DFT results

crystal  symmetry  method  remark  result
Cu2SiSe3  Imm2  AM05  doubtful: it includes the strain energy of another functional's geometry  formation energy -0.3 eV atom⁻¹
NaLi2LaP2  P-3m1  PET-OMat-S (machine-learned potential)  without LO-TO splitting  highest phonon wavenumber at q = 0 (without LO–TO splitting) 387 cm-1